ωB97X-D3(BJ) gives gaseous MgMe(NH2)⁻ (doublet, anion of: amido(methyl)magnesium) (remark: the ion is at best metastable) a distance between the magnesium and carbon atoms of 2.145 Å, a distance between the magnesium and nitrogen atoms of 1.954 Å and an angle subtended at Mg by C and N of 126 °.
harmonic transition-state theory on r2SCAN+rVV10//rev-vdW-DF2 predicts that *BHF2 → *BHF + *F over W(110) (remark: the same calculation in rev-vdW-DF2 missed its lab check on barriers) has a log10 of the forward rate constant in s⁻¹ at 200 °C of 9.4, a log10 of the forward rate constant in s⁻¹ at 300 °C of 10.0, a log10 of the forward rate constant in s⁻¹ at 400 °C of 10.5, a base-10 logarithm of the per-site reverse rate constant in s⁻¹ at 300 °C and unit coverages of 6.2 and a log10 of the reactive sticking coefficient at 300 °C of 0.0.
detailed balance with unit sticking on rev-vdW-DF2 predicts that surface-bound SiI3CH3 on PtSi (011) in the b < a < c axis setting, Si-terminated (remark: this method missed its lab check on binding energies) has a log10(k_d/s⁻¹) for desorption at 200 °C of 10.7, a log10(k_d/s⁻¹) for desorption at 300 °C of 11.8 and a log10(k_d/s⁻¹) for desorption at 400 °C of 12.5.
one-shot HSE06 on r2SCAN+rVV10 orbitals and geometries gives a freestanding HfO2 membrane with (100) faces and 8 cation layers, derived from the antipolar orthorhombic Pbca polymorph (pristine surface, indexed using lattice parameters 10.0, 5.2 and 5.0 Å) (remark: not checked against measurements; the k-mesh can miss a band edge) a mean IE of the two faces of 8.19 eV, an E_vac − E_CBM averaged over both faces of 2.70 eV and a theoretical energy gap (counting any surface states) of 5.5 eV.
r2SCAN+rVV10 predicts that wz-AlN with a cation-site Lu concentration of 8.33% (film orientation (0001), 0% biaxial strain, Al44Lu4N48 simulation cell, one quasi-random structure) has an average volume per cation of 21.61 Å3, a unit-cell c/a ratio of 1.587, an internal parameter u averaged over the cell of 0.3841 and a mean in-plane stress (tensile positive) of 0.0 GPa.
ωB97M-V//r2SCAN+rVV10 gives the reaction Ca* + 2 F* + 2 Sn(acac)2(g) → Ca vacancy + Ca(acac)2(g) + 2 SnF(acac)(g) at a top Ca atom (originally bonded to 7 F) on (111) CaF2 surface (1.52 nm² slab cell) (remark: r2SCAN+rVV10 missed its lab check on which materials etch) an overall ΔE per removed atom of 5.03 eV.
PBE0-D3(BJ) on r2SCAN+rVV10 geometries gives one CO2 molecule in non-crystalline SiC hydrogenated to 42 at.% H (cell formula Si40C44H60) (diffusion bottleneck in a single cell, its center 1.45 Å from the closest atom of the guest-free glass, closest contact d(O–H) = 2.07 Å) (remark: not checked against measurements; the glass is a bond-switching model; for the intact gas, which may also react with the glass; the barrier is only a lower bound for its path) an E_TS − E_gas for permeation (TS: highest point of the easiest path through the glass, gas: free-gas reference state) of 1.64 eV and an overall diffusion barrier along the optimal minimum-energy path (MEP) through the glass, referenced to the lowest-energy site of 2.03 eV.
r2SCAN+rVV10//rev-vdW-DF2 predicts that the reaction Ti(N(CH3)2)(Cp)* → Ti(Cp)* + N(CH3)2* on Si-terminated TiSi(210) (axes b < c < a) (remark: the same calculation in rev-vdW-DF2 missed its lab check) has a forward activation barrier from the adsorbed reactant of 1.09 eV.
B2GP-PLYP-D3(BJ)//ωB97X-D3(BJ) gives the gas-phase dissociative electron attachment e⁻ + GaMe2(OCH2CF3) → GaMe(OCH2CF3) + CH3⁻ (remark: not checked against measurements) a 0 K thermochemical threshold energy of 3.23 eV.
r2SCAN on HSE06 geometries gives the complex formed by Ti substituting for Ga and a Ga monovacancy (Ti_Ga–V_Ga) in monoclinic Ga2O3 (charge 0, spin 1, on the Ga site with 4 O at a mean 1.84 Å and the Ga site with 4 O at a mean 1.84 Å, about C2h symmetry, nucleus: O with 2 Ga at 1.98 Å, with the most spin, mean of 2 alike) (remark: in a test radical the isotropic part was over 25% off the all-electron value) an isotropic hyperfine parameter a for ¹⁷O of -51.2 MHz and an electron–nuclear dipolar coupling constant T for ¹⁷O (A∥ = A_iso + 2T) of -66.0 MHz.
transition-state theory on r2SCAN+rVV10 predicts that one Ar atom on free-standing graphene with a ten-atom hole (two fused rings) whose 8 rim atoms each carry one H (remark: not checked against measurements; rough, by a factor of ten or more; no tunnelling) has a log10(rate/s⁻¹) for single-pore barrier crossing from the gas (p = 1 bar, T = 25 °C) of 1.6, a log₁₀ of the preexponential factor A in s⁻¹ for crossing the membrane, per opening, from gas at 25 °C and 1 bar of 6.2, a log10(rate/s⁻¹) for single-pore barrier crossing from the gas (p = 1 bar, T = 400 °C) of 4.4 and a log₁₀ of the preexponential factor A in s⁻¹ for crossing the membrane, per opening, from gas at 400 °C and 1 bar of 6.4.
r2SCAN+rVV10 predicts that wurtzite Al0.67Sc0.33N with B on 16.7% of the cation sites ((0001) film at +2% biaxial strain, one quasi-random Al24Sc16B8N48 cell) has an average volume per cation of 22.16 Å3, a unit-cell c/a ratio of 1.447, an internal parameter u averaged over the cell of 0.4151 and a mean in-plane stress (tensile positive) of 3.4 GPa.
DFT (r2SCAN) gives the complex formed by a H interstitial defect and an O interstitial defect (H_i–O_i) in 4H-SiC (4H polytype, charge -1, atom: C with 1 O at 1.41 Å and 3 Si at 1.85 to 1.86 Å, 1.4 Å from the defect) a ground-state Bader charge of C of -1.50 e and a Δq_Bader(C) relative to the pristine bulk of 1.23 e.
LAK with a full core hole on r2SCAN geometries predicts that an O atom (neighbours Ga at 1.85 Å (which has 4 O), In at 2.08 Å (5 O), In at 2.19 Å (4 O); 3.57 Å from the defect) at an O vacancy (charge 0; the missing O was bonded to 1 In, 1 Ga and 2 Zn; nearest metals Zn at 1.6 Å, In at 1.9 Å, Zn at 2.3 Å, Ga at 2.5 Å and Zn at 3.2 Å) in amorphous 1:1:2 indium-gallium-zinc oxide (broadened by 1 eV, energy scale aligned to the experimental peak of ZnO) (remark: such values missed their lab check; a learned potential made the glass; it may ionize in a larger cell; includes a lasting rearrangement of the glass) has an O K-edge XANES onset energy at σ = 0.25 Mb of 531.64 eV, a spectral centroid E_c of the oxygen K-edge absorption in the range 528 to 548 eV of 538.15 eV, an O K-edge XAS peak position (1st of 3 peaks) of 533.9 eV, an E_peak (O K-edge XAS, 2nd of 3 peaks) of 537.2 eV and a position of the 3rd of 3 oxygen K-edge X-ray absorption peaks of 543.6 eV.
RPBE on rescaled r2SCAN geometries gives a freestanding 2.38-nm-thick (0001)-oriented thin film of Os [P63/mmc, No. 194] (at 300 K, for charge transport in the [11-20] direction in a slab of 11 atomic planes) (remark: not checked against measurements) a width-normalised Sharvin conductance G_Sh/W of 38.7 G₀/nm, a G_ballistic/A of 1.25 ×10¹⁵ S/m², a specific ballistic conductance (G/A) divided by its bulk value of 1.07 and a fraction of bulk conductivity at the same constant scattering time of 0.977.
HSE06 on r2SCAN geometries predicts that an O atom (bonded to 4 Zn; 3.17 Å from the defect) at an O vacancy holding one H (charge -1; as H on metal; the missing O was bonded to 4 Zn; nearest metals Zn at 1.8 Å, Zn at 1.9 Å, Zn at 2.1 Å, Zn at 2.7 Å and Zn at 3.1 Å) in amorphous InZnO_x (In/Zn = 1/5) (remark: such values missed their lab check; a learned potential made the glass; it may ionize in a larger cell; metals trap two of the electrons, and in HSE06 such forms are almost never as stable as charge +1; the sign means little, as η is near 1) has an oxygen-17 quadrupolar coupling C_Q of 2.02 MHz.
RPBE//r2SCAN+rVV10 gives the reaction Ru(dmbd)(CO)3 → Ru(dmbd)(CO)2* + CO* (dissociative adsorption; dmbd = 2,3-dimethylbutadiene) on bare Pt(111) (1.07 nm² cell) (remark: not checked against measurements; its electronic state is in doubt) an adsorption energy before reaction (negative if bound) of -0.06 eV, an energy of reaction, from isolated reactants to product of -0.59 eV and a reaction energy relative to the separated reactants, product at the best site found of -1.27 eV.
ωB97M-V without VV10//ωB97X-D3(BJ) gives gaseous H3PO4 (name: phosphoric acid) a dipole moment of 0.46 D and a rotationally averaged electronic polarisability in the static limit of 5.62 Å3.
PBEsol on rescaled r2SCAN geometries predicts that a free-standing 0.78 nm diameter [100] nanowire of ZrN [Fm-3m] (18 atoms per repeat, as Zr9N9, 300 K, current along the wire) (remark: not checked against measurements) has a ballistic conductance at -0.2 eV relative to the Fermi level of 5.17 G₀, a ballistic conductance at -0.1 eV relative to the Fermi level of 6.66 G₀, a ballistic conductance at +0.1 eV relative to the Fermi level of 6.10 G₀ and a ballistic conductance at +0.2 eV relative to the Fermi level of 8.15 G₀.
HISS gives H_i point defect near the interface of a-HfO2 on a-SiO2 (host a-HfO2, depth from interface 1: 3.8 Å, bonded neighbors: 1 O at q = +1, 3 Hf at q = -1) (remark: one site in one model; shallow levels aren't counted) an equilibrium charge state for E_F = E_VBM of a-HfO2 of 1 e and an equilibrium defect charge in the n-type limit, E_F = E_C of amorphous HfO2 of -1 e.
LAK on r2SCAN geometries gives an H atom (of a hydroxyl; nearest O at 0.982 and 1.86 Å; its O has Ga at 2.00 Å (which has 5 O), In at 2.28 Å (5 O)) at interstitial H (charge +1; as a hydroxyl; nearest metals Ga at 2.4 Å, In at 2.6 Å, Ga at 2.8 Å, Ga at 2.9 Å and Zn at 3.0 Å) in amorphous-phase InGaZnO4 (remark: such values missed their lab check, which had only other elements; a learned potential made the glass; includes a lasting rearrangement of the glass) a ²H QCC (C_Q) of 0.240 MHz and an electric field gradient asymmetry parameter of 0.10.
HSE06 + Boltzmann transport with a constant mean free path gives Ca4Ni4Ge3 (calcium nickel germanide) [Cmcm, No. 63] (r2SCAN-relaxed structure, a < b < c) (remark: the same calculation in r2SCAN missed its lab check; so anisotropic that a polycrystal's value can lie far from the mean) an ordinary low-field Hall coefficient R_H for B ∥ a at 295 K (negative for electrons) of -38.9 ×10⁻¹⁰ m³/C, an initial slope dρ_H/dB of the ordinary Hall resistivity for B ∥ b at 295 K (negative if electron-like) of 0.311 ×10⁻¹⁰ m³/C, a 295 K low-field ordinary Hall coefficient (B along c, electrons negative, holes positive) of -8.34 ×10⁻¹⁰ m³/C and an ordinary Hall effect (OHE) coefficient averaged over orientations at 295 K (weak field, negative for electrons) of -15.6 ×10⁻¹⁰ m³/C.
r2SCAN+rVV10 gives magnesium and hafnium co-doped zinc blende GaN, 16.7 at.% Mg and 16.7 at.% Hf on the cation sublattice (no applied stress, one SQS realization with cell contents Ga32Mg8Hf8N48) a Bader charge of Ga (average) of 1.63 e, a Bader charge of Hf (average) of 2.30 e, a Bader charge of Mg (average) of 1.69 e and a Bader charge of N (average) of -1.75 e.
ωB97M-V//ωB97X-D3(BJ) predicts that the gas-phase dissociative ionization e⁻ + CH2SiMe3 → CH3Si(CH)(CH3)2 + H⁺ + 2 e⁻ (parent molecule: trimethylsilylmethyl radical) (remark: not checked against measurements) has a 0 K thermochemical threshold energy of 17.80 eV.
r2SCAN+rVV10 predicts that the reaction Si-CH3 + NH3 → Si-NH2 + CH4 of one molecule with one Si-CH3 bond in non-crystalline SiCN hydrogenated to 39 at.% H (cell formula Si36N22C28H54) (saddle-point configuration for scission of one 1.87 Å bond selected as typical, 2 N and 2 C on the attacked Si, 3 H and 1 Si on the outgoing C, whose other bonds start at 110°, 111° and 113° to it) (remark: the glass is a bond-switching model) has a wavenumber of the imaginary mode with the remaining glass immobilised of 811 1/cm, a distance between the attacked Si and the leaving C of 2.46 Å, a distance between the attacked Si and the N of the molecule of 1.89 Å, a r(N_mol···H_transferred) of 1.13 Å and an internuclear distance r from the migrating H to the leaving-group C of 1.66 Å.
rev-vdW-DF2 with HSE06 band edges gives interstitial Mg in β-Si3N4 [P63/m] (with the pure elements as reservoirs) (remark: a lower state may be missing; not checked against measurements) an energy of defect formation with the Fermi level at the gap centre of 2.10 eV and a thermodynamically stable charge state at E_F = E_VBM + E_g/2 of 2 e.
ωB97M-V//ωB97X-D3(BJ) predicts that the gas-phase ion-pair formation e⁻ + nBuSH → CH3CH2CH2CHSH⁺ + H⁻ + e⁻ (parent molecule: 1-butanethiol) (remark: not checked against measurements) has a 0 K thermochemical threshold energy of 9.84 eV.
LAK gives an O vacancy in a stack of monoclinic HfO2(010) between W(110) electrodes with 5.6 more O per nm² (1.9 Å from the electrode's outer plane at interface 2, at a site bonded to 2 Hf + 1 W, 9.4×10¹³ per cm²) (remark: one site in one model; not checked against measurements) an E^f at E_F of the metal electrode, vs. O2 molecules of 4.46 eV, a gettering energy of this site's O into interior interstitial sites of the electrode (negative = favorable) of 5.11 eV and a relocation energy of oxygen from this site to the nearest interface (negative if favorable) of 0.62 eV.
RPBE on rescaled PBEsol geometries predicts that the step along [001] on the (110) surface of RuAl [Pm-3m] (unreconstructed, one layer high, from the vicinal (430) surface with terraces 14.7 Å wide, second lowest-energy edge termination in PBEsol at midway chemical potentials, whose least coordinated atom is Ru with 8 neighbours, with 0.5 fewer Al atoms per period than the crystal and its terraces would have) (remark: such dipoles came out smaller than the few measured ones) has a dipole moment per step-edge period μ_step (positive for a work function decrease) of 0.167 D.
DFT (r2SCAN) gives polar orthorhombic (Pca2_1) Hf0.5Zr0.5O2, Ga on 6.25% of cation sites, Sc on 6.25% of cation sites, compensating O vacancies on 3.12% of O sites (zero stress, single Hf14Zr14Ga2Sc2O62 SQS, homogeneous polarization switching via the tetragonal phase) (remark: the same calculation in r2SCAN+rVV10 missed its lab check; a more distorted form of the stress-free polar phase is lower; includes an atom's hop to another site; real films switch at far lower fields) an intrinsic coercive field for forward switching, from the steepest slope of the energy path of 14.2 MV/cm and an E_c,int from the path's maximum slope, backward direction of 10.2 MV/cm.
ωB97X-D3(BJ) predicts that the reactant complex of the gas-phase oxidative addition Rh(EtCp) + SiH2Cl2 → Rh(SiH2Cl)(EtCp)Cl (total spin 1) has a ΔS(298 K, 1 bar) relative to separated reactants of -178.6 J/(mol K), a Rh···H separation in the additional bonding contact between the reactants of 1.61 Å, an order of the additional rhodium-hydrogen bond between the two reacting species from Mayer analysis of 0.62, a net Hirshfeld charge on the first reactant moiety of 0.23 e and an integrated spin density on the atoms of reactant 1 of 1.85.
HSE06 ΔSCF on r2SCAN+rVV10 geometries gives a Ge atom (bonded to 2 H, and to O of the surface) of intact adsorbed GeH2 on hydroxylated α-Al2O3(0001) slab carrying 15.3 bridging OH groups per square nanometer of surface (surface concentration Γ = 0.73 nm⁻²) (remark: not checked against measurements; a 3p hole stands in for the 3d one) a Ge 3d5/2 binding energy shift relative to Ge bonded to 2 H in gas-phase GeH2 of -3.47 eV.